DFT results

Al2O3 (#167), mode I cleavage on (0001), corundum-type structure, cut between atomic planes 0.48 Å apart, with Al outermost on both sides by r2SCAN+rVV10 on r2SCAN geometries (remark: not checked against measurements) → Griffith work of fracture after relaxation in a 1×1 in-plane cell (both fracture surfaces together) 4.27 J m-2, rigid W_sep (both faces together, unrelaxed) 8.44 J m-2, peak cohesive stress in unrelaxed cleavage, approximated by the stress at r2SCAN's peak-stress opening 56.2 GPa
TiSi2 (#70), free-standing (001) slab, 1.07 nm thick,, with a the shortest axis and c the longest, 5 atomic layers by r²SCAN (remark: magnetic here, unlike the bulk, perhaps spuriously; functionals differ widely on its moments) → N(EF) 0.389 states/(eV atom)
reaction Al(EtCp)(CH3)* → Al(EtCp)* + CH3* on Al/Ni-terminated NiAl(110) by harmonic transition-state theory on RPBE//rev-vdW-DF2 → log10 k_fwd (s⁻¹) at 200 °C 9.1, log10 k_fwd (s⁻¹) at 300 °C 9.6, log10 k_fwd (s⁻¹) at 400 °C 10.0, lg(k_rev/s⁻¹) at 300 °C, site-normalised, unit coverages 8.8
a-HfO2 with a surface OH coverage of 6.7 per nm², reaction [C5H9O2]* + HfCp(NMe2)3 → NMe2* + [C5H9O2]Hf(C5H5)(NMe2)2* (HfCp(NMe2)3 = (cyclopentadienyl)tris(dimethylamido)hafnium) at a full inhibitor layer of pivalic acid (bound by tBuCOOH + OH* → C5H9O2* + H2O; 3.3 per nm²), less one molecule per cell,, 1.19 nm² cell, gas at 10 Pa by transition-state theory on HSE06-D3(BJ)//r2SCAN+rVV10 (remark: not checked against measurements; a product has no bond to the surface, and might desorb; an unconfirmed saddle; one patch of a glass that a learned potential made; with estimated vibrations) → log10 of the back-reaction rate constant in s⁻¹ at 250 °C -5.1
polar orthorhombic (Pca21) Hf0.5Zr0.5O2 with Mn on 3.12% of the cation sites and compensating vacancies on 1.56% of the O sites, stress-free, one quasi-random Zr16Hf15MnO63 cell by DFT-LDA → direction-averaged clamped-strain static permittivity 22.9, static dielectric constant along the long a axis at fixed strain 20.1, static dielectric constant along b at fixed strain 24.6, clamped static relative permittivity along the polar axis c 24.1
BN on Ir(111) by RPBE//rev-vdW-DF2 (remark: the same calculation in rev-vdW-DF2 missed its lab check) → ΔE_form with BH3, NH3 and H2 gases as the energy reference 0.10 eV
clean Cu(111) surface, reaction Ru(dmbd)(CO)3 → Ru(dmbd)(CO)2* + CO* (Ru(dmbd)(CO)3 = tricarbonyl(2,3-dimethylbutadiene)ruthenium) at a full inhibitor layer of ethanol (bound by EtOH → C2H5O* + ½ H2; 4.7 per nm²), less one molecule per cell,, 1.48 nm² cell by r2SCAN+rVV10 (remark: an unconfirmed saddle; the inhibitors move aside, over an unknown barrier) → Bader charge on the reacting Cu atom in the transition state 0.15 e, Bader charge on the reacting Ru atom in the transition state 0.65 e, Bader charge on the reacting C atom in the transition state 0.71 e
MoP (#187), glide by [0001] on the (01-10) slip plane by LDA on r2SCAN geometries (remark: not checked against measurements) → γus (normal relaxation only) 2181 mJ/m²
interstitial molecular O2 in amorphous indium zinc oxide (In:Zn = 1:1), at a site beside a void where it rests at charge 0 as a triplet O2 molecule, with O bonded to no metal, and O bonded to no metal by HSE (remark: a learned potential made the glass; not checked against measurements, and a related check on crystals missed; one site in one model) → charge-state transition level (0/−2) under the CBM 0.06 eV, charge-state transition level (0/−1) under the CBM -0.06 eV, charge-state transition level (−1/−2) under the CBM 0.18 eV
clean W(110) surface, reaction [CH3O3S]* + Hf(NMe2)4 → NMe2* + [CH3O3S]Hf(NMe2)3* (Hf(NMe2)4 = tetrakis(dimethylamido)hafnium) at a full inhibitor layer of methanesulfonic acid (bound by MeSO3H → CH3SO3* + ½ H2; 6.1 per nm²), less one molecule per cell,, 1.48 nm² cell, gas at 10 Pa by transition-state theory on optB88-vdW//r2SCAN+rVV10 (remark: not checked against measurements; a lower path may exist; an unconfirmed saddle; its electronic state is in doubt; with estimated vibrations) → log k (base 10, k in s⁻¹) for the surface reaction from the adsorbed state at 250 °C -13.0
two-atom system of uncharged Ru and Bi in free space, lowest electronic state found, relative to the separate atoms by scalar-relativistic LDA (remark: not checked against measurements; lacks spin-orbit coupling, which matters here) → two-body interaction energy at 2 Å separation -0.996 eV, two-body interaction energy at 2.2 Å separation -3.239 eV, two-body interaction energy at 2.4 Å separation -3.638 eV
gas-phase dissociation HfCl3(NMe2)⁺ → HfCl3 + NMe2⁺ by ωB97M-V//ωB97X-D3(BJ) (remark: not checked against measurements; a ground state's spin is unsure; the ion is taken intact, though it has a lower isomer) → energy of dissociation at 0 K 4.48 eV
wurtzite BeO, Li dopant on a Be site, in its lowest form at each charge by r²SCAN (remark: not checked against measurements) → lowest principal elastic dipole moment at charge -1 and EF = Ev (positive sign: defect expands the lattice) 2.0 eV, intermediate principal component of the defect elastic dipole in charge state -1, Fermi energy at the valence-band maximum, positive for a defect that expands the host 9.6 eV, P1 in the -1 charge state for EF = Ev (elastic dipole principal values ordered P1 ≥ P2 ≥ P3, positive for dilatation of the crystal) 9.6 eV
monoclinic ZrO2, Pd dopant on a Zr site, charge -2 by r²SCAN (remark: such values missed their lab check) → O 1s binding energy shift relative to defect-free bulk in the initial-state approximation (single atom 3.2 Å from the defect centre) -0.28 eV
wurtzite AlN with 16.7% Mg and 8.33% V on the cation sublattice, stress-free, one quasi-random Al36Mg8V4N48 cell by r2SCAN+rVV10 → (Z*11 + Z*22)/2 of N, mean, with axis 3 along c -2.54 e, mean Born dynamical charge of N along [0001] or [001] (c axis) -2.71 e
reduced-density amorphous InGaZnO4 (ρ = 5.53 g cm⁻³), In atom (bonded to 4 O; 3.59 Å from the defect) at interstitial H (charge -1; as H on metal; nearest metals In at 1.8 Å, In at 2.3 Å, Ga at 3.2 Å, Zn at 3.5 Å and Ga at 3.5 Å) by r²SCAN (remark: not checked against measurements; a learned potential made the glass; usually not the lowest form at this charge; without the cell's charged background, about 0.2 eV higher per unit of positive charge; with the core hole its sign may differ) → initial-state In 1s binding energy relative to the average for indium in the defect-free film -0.30 eV, initial-state In 1s core-level binding energy shift relative to the same atom in the defect-free structure -0.04 eV
an O dangling bond (backed by one Si) near the interface of SiO2 on Si0.75Ge0.25(001) strained to Si, 5.4 Å into the amorphous SiO2 from interface 1 by TASK (remark: one site in one model; shallow levels aren't counted) → equilibrium defect charge state across the full band gap of Si0.75Ge0.25 -1 e
L12 Zr3In, r2SCAN structure by GGA-PBEsol → ρλ at constant λ 15.0 ×10⁻¹⁶ Ω m²
amorphous Si3N4 with 4.3 NH2 and 4.3 NH per nm², (cyclopentadienyl)tris(dimethylamido)hafnium adsorbed on a full inhibitor layer of benzenethiol (bound by PhSH + NH2* → C6H5S* + NH3; 3.4 per nm²), 1.16 nm² cell, gas at 10 Pa by transition-state theory on ωB97M-V//r2SCAN+rVV10 (remark: not checked against measurements; one patch of a glass that a learned potential made; the slab has a lower form; with estimated vibrations) → log10 of the equilibrium fractional coverage of the molecular (non-dissociated) precursor state at 250 °C, ignoring its reactions -7.6
LaPd (#63), r2SCAN structure, axes a < c < b by r2SCAN + SOC → Sharvin conductance per unit area through the (001) plane 0.716 ×10¹⁵ S/m², Sharvin conductance per unit area through the (100) plane 0.547 ×10¹⁵ S/m², Sharvin conductance per unit area through the (010) plane 0.495 ×10¹⁵ S/m², Sharvin conductance per unit area through the (110) plane 0.559 ×10¹⁵ S/m², Sharvin conductance per unit area through the (101) plane 0.669 ×10¹⁵ S/m², Sharvin conductance per unit area through the (011) plane 0.682 ×10¹⁵ S/m²
a-SiO2 with a surface OH coverage of 4.1 per nm², reaction [C2H3O2]* + MoF6 → F* + [C2H3O2]MoF5 at a full inhibitor layer of acetic acid (bound by AcOH + OH* → C2H3O2* + H2O; 3.4 per nm²), 1.45 nm² cell by HSE06-D3(BJ)//r2SCAN+rVV10 (remark: not checked against measurements; one patch of a glass that a learned potential made; the slab has a lower form) → reaction energy before product desorption, relative to the separated reactants -0.72 eV
the gas-phase reaction ZnCl(OiPr) → ZnCl + OiPr by a collision-limit estimate on PBE0-D3(BJ) (remark: not checked against measurements) → upper bound on log10(k∞/s⁻¹) at 200 °C -18.1, upper bound on log10(k∞/s⁻¹) at 300 °C -11.7, upper bound on log10(k∞/s⁻¹) at 400 °C -7.2
adsorbed Al(N(CH3)2)F2 on the Al-terminated (110) facet of Al3Ta by RPBE//rev-vdW-DF2 (remark: the same calculation in rev-vdW-DF2 missed its lab check on binding energies) → ΔG of adsorption at 200 °C and a pressure of 10 Pa, harmonic adsorbate model -0.32 eV, ΔG of adsorption at 300 °C and a pressure of 10 Pa, harmonic adsorbate model -0.03 eV, ΔG of adsorption at 400 °C and a pressure of 10 Pa, harmonic adsorbate model 0.25 eV
gaseous SiCl(OH)3, name: chlorotrihydroxysilane by ωB97M-V without VV10//ωB97X-D3(BJ) (remark: not checked against measurements) → static electronic polarizability (αxx + αyy + αzz)/3 7.31 Å³
CoCl2(10-14) facet, top Co atom (originally bonded to 5 Cl) carrying 2 NMe3, 1.49 nm² cell by r2SCAN+rVV10 → Co Bader charge 1.20 e, Q_Bader(ligands, total) 0.30 e, Co atom outward displacement 1.35 Å, d_min(Co–surface) 2.32 Å, number of surface bonds retained by the Co atom 2
H-covered Ge(001)-2×1, with its top layer of Si, gain peak (mostly the antisymmetric stretch of H bonded to two Si) in the infrared difference spectrum (after less before, reacting groups only, field normal to the surface, 20 cm-1 line width) of the step H* + H* → H2(g) (with both atoms from the first of two neighbouring top atoms that aren't dimerised (SiH-H and SiH-H); each site atom also has an outer H), 2.6 nm² cell by r2SCAN+rVV10 (remark: not checked against measurements; this method's intensities are noisy on Si and Ge, and weak ones by twofold or more; the product may have lower forms) → IR intensity gained per cell (single-line equivalent at equal height) 1.9 km/mol
wurtzite AlN doped with In (25% of all cation sites), with the dopants restricted to alternating c-planes, stress-free, Al36In12N48 cell by r2SCAN+rVV10 → (Z*11 + Z*22)/2 of Al, mean, with axis 3 along c 2.56 e, mean Born dynamical charge of Al along [0001] or [001] (c axis) 2.73 e, (Z*11 + Z*22)/2 of In, mean, with axis 3 along c 2.67 e, mean Born dynamical charge of In along [0001] or [001] (c axis) 2.76 e, (Z*11 + Z*22)/2 of N, mean, with axis 3 along c -2.59 e, mean Born dynamical charge of N along [0001] or [001] (c axis) -2.74 e
Ruddlesden-Popper Sr5Ti4O13, (001) film at -1% biaxial strain, space group Ccce, the ideal Ruddlesden-Popper cell's axes a ≤ b by GGA-PBEsol (remark: the same calculation in r2SCAN+rVV10 missed its lab check; r2SCAN+rVV10 missed a lab check of how strain shifts anatase's soft mode) → a-axis soft-mode frequency 90 1/cm, soft TO mode frequency for E ∥ b 90 1/cm, soft-mode frequency (E ∥ c) 177 1/cm, fraction of the a-axis ionic permittivity due to the soft mode 0.24, b-axis soft-mode contribution normalized to the b-axis ionic dielectric constant 0.24, relative contribution of the soft mode to the lattice dielectric constant along c 0.38
N_O in amorphous In-Ga-Zn-O (In:Ga:Zn = 2:3:1), at an O site originally bonded to Ga at 1.86 Å, Zn at 2.05 Å, In at 2.10 Å, In at 2.30 Å by HISS (remark: a learned potential made the glass; not checked against measurements, and a related check on crystals missed; one site in one model) → reaction energy Er for occupying the vacant O site from ½N2 (charge state going from 0 to -1, electron chemical potential at the CBM, negative if downhill) -0.21 eV, reaction energy Er for occupying the vacant O site from ½N2 (charge state going from +2 to -1, electron chemical potential at the CBM, negative if downhill) -0.13 eV
Ta2N (#162), W dopant on a Ta site, rich limits set by the pure elements or spontaneous vacancies, ignoring other compounds by r²SCAN (remark: not checked against measurements) → heat of solution of bulk tungsten at the Ta-rich limit 1.42 eV, heat of solution of bulk tungsten at the N-rich limit -0.12 eV
W2CoB2 (#71) by r2SCAN + SOC (remark: not checked against measurements) → aa component of the squared intraband plasma frequency, (ħω_p,aa)² 16.8 eV², b-axis Drude plasma energy squared 23.0 eV², square of the intraband plasma energy along the c axis 13.0 eV²
non-crystalline In–Ga–Zn oxide with [In]:[Ga]:[Zn] = 3:1:1, O atom (bonded to 3 In and 1 Zn; to 3 In without the defect; 2.22 Å from the defect) at an O vacancy holding one H (charge +1; as H on metal; the missing O was bonded to 1 In and 3 Zn; nearest metals Zn at 2.0 Å, Zn at 2.1 Å, Zn at 2.4 Å, In at 2.5 Å and In at 3.0 Å) by LAK on r2SCAN geometries (remark: such values missed their lab check; a learned potential made the glass) → ¹⁷O quadrupolar coupling constant C_Q 2.55 MHz